Calculated properties

Crystal & Symmetry & Method & Calculated band gap [eV] & experimental value \\
\hline
Ca3ZrNb2N6 (calcium zirconium niobium nitride) & C2/m, no. 12 & hybrid DFT (HSE06) & 0.00 & - \\
CsCuNiCl6 (cesium copper nickel chloride) & C2, no. 5 & hybrid DFT (HSE06) & 0.96 & - \\
Nb-V-Cr compound NbV3Cr4 & P4/mmm, no. 123 & DFT (r2SCAN) & 0.00 & - \\
Ca-Au-Sn compound CaAu2Sn3 & C2/m, no. 12 & hybrid DFT (HSE06) & 0.00 & - \\
HgInF6 & P-1 & hybrid DFT (HSE06) & 1.73 & - \\
Li4BeF6 (lithium beryllium fluoride) & Cc, no. 9 & hybrid DFT (HSE06) & 10.30 & - \\
TlSrAsS4 & P2_1/m, no. 11 & hybrid DFT (HSE06) & 2.54 & - \\
Cu4Se3S & Pmn2_1, no. 31 & hybrid DFT (HSE06) & 0.00 & - \\
TaMoSe4 & P-6m2 & hybrid DFT (HSE06) & 0.00 & - \\
calcium orthovanadate & C2/m, no. 12 & hybrid DFT (HSE06) & 5.09 & Ca3V2O8 (R3c): optical gap = 3.5 eV (fundamental absorption boundary, optical absorption) \\
Sr3PdAs2 (strontium palladium arsenide) & Pnma, no. 62 & r²SCAN+rVV10 & 0.29 & - \\
Ag3VO4 & I-42m & hybrid DFT (HSE06) & 2.02 & - \\
HfNiC (hafnium nickel carbide) & P-62m, no. 189 & hybrid DFT (HSE06) & 0.00 & - \\
RbMnPu2Se4 (rubidium manganese plutonium selenide) & Cmcm, no. 63 & r²SCAN+rVV10 & 0.00 & - \\
Ba3PdI2 & Immm & hybrid DFT (HSE06) & 0.00 & - \\
BaPbAl4O8 (barium lead aluminum oxide) & Imm2, no. 44 & hybrid DFT (HSE06) & 5.67 & - \\